Calculated properties

Task: estimate the r²SCAN molecular dynamics result for the recoil ejection of Hf from the surface of reconstructed bare monoclinic HfO2(001) with O then replaced by S at 0.9 per nm² (kick along the outward normal to the Hf atom, which has 5 Hf-O and 1 Hf-S bonds to the surface and lies 0.88 Å below the highest atom, 1.06 nm² cell at 0 K, one trajectory after a recoil of 15.38 eV, the departing fragment being the kicked atoms with any ligands that hung on them, less any that have broken away) (remark: may be off, as the trajectory didn't conserve energy well).
Answer: sum of the atomic-sphere magnetic moments of the departing fragment at 131.11 fs 0.00 μ_B, sum of the atomic-sphere magnetic moments of the departing fragment at 172.74 fs 0.00 μ_B, sum of the atomic-sphere magnetic moments of the departing fragment at 219.7 fs 0.00 μ_B and sum of the atomic-sphere magnetic moments of the departing fragment at 269.36 fs 0.00 μ_B

Task: estimate the PBEsol ΔSCF on r²SCAN+rVV10 geometries result for a surface O atom (bonded to H and Si, and to Hf of the adsorbate; donating an H bond to O; 2.7 Å below the adsorbate-free surface's top heavy atom; one of 2 alike) beside intact adsorbed HfI4 on amorphous SiO2 terminated with 2.1 OSiMe3 and 2.1 OH per nm² (coverage 0.69 per nm²) (remark: its lab check passed, but had no case like this; one small patch, and a learned potential made the glass; the surface is metastable, as it has a lower form).
Answer: O 1s binding energy (referenced to the vacuum level of the adsorbate-free surface, calibrated to one measured line) 537.94 eV and O 1s binding energy shift relative to the substrate peak 0.40 eV